Computed values

transition-state theory with Eckart tunneling on CCSD(T)//ωB97X-D3(BJ) run on gas-phase proton-transfer reaction TaCl5 + HCOOH → Ta(HCOO)Cl4 + HCl (remark: the same calculation in ωB97M-V missed its lab check on rates; its basis overbinds saddles with such heavy atoms, so the barrier is probably too low) finished: log10 k at 100 °C (high-pressure limit, k in cm³ molecule⁻¹ s⁻¹) = -12.8, log10 k at 200 °C (high-pressure limit, k in cm³ molecule⁻¹ s⁻¹) = -12.9, log10 k at 300 °C (high-pressure limit, k in cm³ molecule⁻¹ s⁻¹) = -12.9, log10 k at 400 °C (high-pressure limit, k in cm³ molecule⁻¹ s⁻¹) = -12.9
dielectric-dependent range-separated hybrid r²SCAN run on interstitial sulfur embedded within a suspended 2H-phase WS2 monolayer subjected to 2% equibiaxial tension (remark: the same atoms are lower as another defect; such values missed their lab check) finished: E(+/0) - E_VBM = 0.61 eV, E_CBM - E(+/0) = 1.81 eV, absolute (+1/0) transition level (vacuum level = 0) = -5.71 eV
DFT-r2SCAN run on zinc-blende AlP [F-43m], Na on Al's site (remark: the spin is unsure) finished: N_unpaired (q = +1) = 1, N_unpaired (q = 0) = 2, N_unpaired (q = -1) = 1, N_unpaired (q = -2) = 0.0
RPBE ΔSCF on r²SCAN+rVV10 geometries run on RuAl(110) (clean surface), Cl atom (bonded to W, and to Ru of the surface; Cl-W 2.42 Å, Cl-surface Ru 2.44 Å) of intact adsorbed WOCl4, coverage 1.00 per nm² (remark: not checked against measurements; at best metastable, as a reacted form is lower) finished: ΔBE(Cl 2p3/2) vs. Cl bonded to W in WOCl4(g) (adsorbate-free surface work function Φ added) = -2.68 eV
a collision-limit estimate on CCSD(T)//PBE0-D3(BJ) run on the gas-phase reaction Al(vinyl)3 → Al(vinyl)2 + vinyl (remark: not checked against measurements) finished: log10 of an upper bound on the high-pressure rate constant in s⁻¹ at 200 °C = -23.2, log10 of an upper bound on the high-pressure rate constant in s⁻¹ at 300 °C = -15.7, log10 of an upper bound on the high-pressure rate constant in s⁻¹ at 400 °C = -10.5
DFT-r2SCAN run on fcc copper, vacancy-assisted diffusion of substitutional chromium on copper sites, path: the lowest for long-range travel finished: barrier height for migration = 0.74 eV
r²SCAN + T-matrix and Boltzmann transport run on α-Al2O3 [R-3c], Pt on Al's site, charge +1, no free-carrier scattering, 1e20 defects/cm³ (remark: this method missed its lab check on dopants that give free carriers; the defect's scattering is probably a little low) finished: mean phonon scattering rate at 2 THz due solely to defect-induced IFC changes = 0.29 ns⁻¹, mean phonon scattering rate at 3 THz due solely to defect-induced IFC changes = 1.6 ns⁻¹, mean phonon scattering rate at 4 THz due solely to defect-induced IFC changes = 5.0 ns⁻¹, mean phonon scattering rate at 6 THz due solely to defect-induced IFC changes = 23 ns⁻¹, mean phonon scattering rate at 8 THz due solely to defect-induced IFC changes = 41 ns⁻¹, mean phonon scattering rate at 12 THz due solely to defect-induced IFC changes = 100 ns⁻¹
DFT-HSE06 run on c-silicon, monovacancy neighboring a fluorine interstitial, charge -1, spin 1, about C3v symmetry finished: summed spin population Σρ(F) = 0.07 electrons, summed spin population Σρ(Si) = 1.94 electrons
LAK with a full core hole on r²SCAN geometries run on am-InGaZnO4, O atom (neighbours Ga at 1.81 Å (which has 4 O), Ga at 1.82 Å (4 O), Zn at 1.96 Å (4 O)), defect-free, quenched sample 3, 1 eV broadening, energy scale calibrated to ZnO's measured peak (remark: not checked against measurements; a learned potential made the glass) finished: O K-edge σ_abs at peak 1 of 2 = 1.10 Mb, X-ray absorption cross-section σ at the 2nd of 2 O K-edge peaks = 0.85 Mb
DFT-r2SCAN run on amorphous Ga-Zn oxide (Ga:Zn = 5:1), Ga atom (bonded to 4 O; 3.93 Å from the defect) at an O vacancy (charge 0; the missing O was bonded to 3 Ga; nearest metals Ga at 1.6 Å, Ga at 1.6 Å, Ga at 2.3 Å, Ga at 3.3 Å and Ga at 3.7 Å) (remark: such values missed their lab check; a learned potential made the glass) finished: quadrupole interaction constant C_Q of the ⁷¹Ga nucleus = 16.4 MHz, quadrupolar asymmetry parameter η_Q = 0.71
PBEsol (partly with r²SCAN force constants) + T-matrix and Boltzmann transport run on monoclinic hafnium oxide, niobium replacing hafnium, charge +1, no free-carrier scattering, averaged over directions (remark: the same calculation in r2SCAN missed its lab check on dopants that give free carriers; the defect's scattering is probably a little low; the host's anharmonic force constants fit less well than usual) finished: concentration of defects at which the phonon thermal conductivity at room temperature falls by 10% = 2.4e+20 per cm³
rev-vdW-DF2 run on free-standing 2H-MoSe2 monolayer containing Hf_Mo beside V_Se (remark: a lower bound, as the guest's own compounds aren't counted; not checked against measurements) finished: E_form (neutral, Mo-rich, hcp Hf reservoir) = 1.22 eV, E_form (neutral, Se-rich, hcp Hf reservoir) = 0.30 eV
PBEsol on rescaled r²SCAN geometries run on rhodium [Fm-3m, No. 225], unsupported 0.94-nm-thick nanosheet with (110) faces, made, 7 atomic layers, 300 K, current along [1-10] (remark: not checked against measurements; functionals differ widely on its moments) finished: ballistic conductance per width G/W at -0.2 eV relative to the Fermi level = 21.3 G₀/nm, ballistic conductance per width G/W at -0.1 eV relative to the Fermi level = 22.9 G₀/nm, ballistic conductance per width G/W at +0.1 eV relative to the Fermi level = 21.9 G₀/nm, ballistic conductance per width G/W at +0.2 eV relative to the Fermi level = 21.0 G₀/nm
r²SCAN-D4//ωB97X-D3(BJ) run on gas-phase negative ion formation via e⁻ + SbF2Cl → SbF2 + Cl⁻ (remark: not checked against measurements) finished: thermodynamic threshold (T = 0 K) = 0.09 eV
DFT-r2SCAN run on polar orthorhombic (Pca21) Hf0.5Zr0.5O2 with Te on 6.25% of the cation sites, stress-free, one quasi-random Hf15Zr15Te2O64 cell finished: one third of the trace of the static dielectric tensor at fixed strain = 24.7, ε_11^S (static, a = long axis) = 22.5, ε_22^S (static) = 26.8, ε_cc(0) at fixed strain, c being the polar axis = 24.7
r²SCAN+rVV10//rev-vdW-DF2 run on reaction Ru(cyclo[C(CH2CH3)CCHCHCH])(EtCp)* → Ru(EtCp)* + cyclo[C(CH2CH3)CCHCHCH]* on Ru(10-15) (remark: the same calculation in rev-vdW-DF2 missed its lab check; the barrier may be too low, as DFT didn't follow the whole path) finished: activation barrier relative to the adsorbed reactant = 1.05 eV
PBEsol (partly with r²SCAN force constants) + T-matrix and Boltzmann transport run on 4H-silicon carbide, nickel replacing carbon, 4H polytype, quasi-cubic (k) C site, charge +2, Ni relaxed off the site, like an interstitial beside a vacancy, no free-carrier scattering, 1e20 defects/cm³, averaged over directions (remark: the same calculation in r2SCAN missed its lab check on dopants that give free carriers; the defect's scattering is probably a little low; from a small supercell, whose images affect the defect strongly) finished: relative lowering of the 300 K lattice thermal conductivity = 70 %, defect contribution to the thermal resistivity at room temperature = 5.6 m K/kW
DFT-PBEsol run on indium-doped wurtzite GaN (16.7% of cation sites), (0001) film at 0% biaxial strain, one quasi-random Ga40In8N48 cell (remark: not checked against measurements) finished: a-axis lattice constant = 3.241 Å, c-axis length = 5.271 Å
r²SCAN-D4//ωB97X-D3(BJ) run on gaseous InH2(OSiMe3), name: dihydrido(trimethylsiloxo)indium (remark: not checked against measurements) finished: IP_vert = 9.05 eV, adiabatic ionization energy = 8.35 eV, vertical electron affinity = 0.39 eV, electron affinity E(optimized neutral) − E(optimized anion) = 1.00 eV, vertical detachment energy of the anion = 1.92 eV
DFT-r2SCAN run on non-crystalline In-Zn oxide of metal composition In:Zn = 1:2, In atom (with a share of the trapped electrons; neighbours O at 2.13, 2.14, 2.25 and 2.31 Å; nearest metal In at 3.00 Å; 4.82 Å from the defect) at an O vacancy holding one H (charge -1; as H on metal; the missing O was bonded to 2 In and 2 Zn; nearest metals Zn at 1.9 Å, Zn at 2.0 Å, In at 2.2 Å, In at 2.4 Å and Zn at 3.3 Å) (remark: such values missed their lab check, which had only other elements; a learned potential made the glass; it may ionize in a larger cell; metals trap two of the electrons, and in HSE06 such forms are almost never as stable as charge +1) finished: nuclear quadrupole interaction constant C_Q(¹¹⁵In) = 258 MHz, quadrupolar asymmetry parameter η_Q = 0.48
r²SCAN+rVV10 run on vacuum-separated ZrO2 (111) slab containing 4 cation layers and constructed from the monoclinic structure (space group P21/c), bare (remark: not checked against measurements) finished: interlayer spacing between cation layers 1 and 2 (numbered from the surface, averaged over both faces) = 2.834 Å, interlayer spacing between cation layers 2 and 3 (numbered from the surface, averaged over both faces) = 2.849 Å
transition-state theory on rev-vdW-DF2//r²SCAN+rVV10 run on non-crystalline SiO2 with 4.1 surface OH groups per square nanometer, (2,4-dimethylpentadienyl)(ethylcyclopentadienyl)ruthenium adsorbed on a full inhibitor layer of (dimethylamino)trimethylsilane (bound by SiMe3(NMe2) + H* → SiC3H9* + C2H7N; 2.8 per nm²), less one molecule per cell,, 1.45 nm² cell, gas at 10 Pa (remark: not checked against measurements; one patch of a glass that a learned potential made; the slab has a lower form; with estimated vibrations) finished: log10(equilibrium coverage) of the molecularly adsorbed species at 250 °C, as a fraction of sites and with reactions neglected = -9.1
G0W0 from r²SCAN + r²SCAN relaxation energies run on zinc-blende boron phosphide [F-43m, No. 216], molybdenum interstitial (remark: a lower state may be missing; less sure for a partly filled d or f shell; not converged with the cell's size; not checked against measurements) finished: E(+/0) - E_VBM = 0.83 eV
PBE0-D3(BJ)//ωB97X-D3(BJ) run on reaction Hf(NH3)(g) + e⁻ → Hf⁺(g) + NH3(g) + 2e⁻ (remark: not checked against measurements; an atom's spin-orbit lowering may be too small) finished: thermodynamic threshold (T = 0 K) = 7.24 eV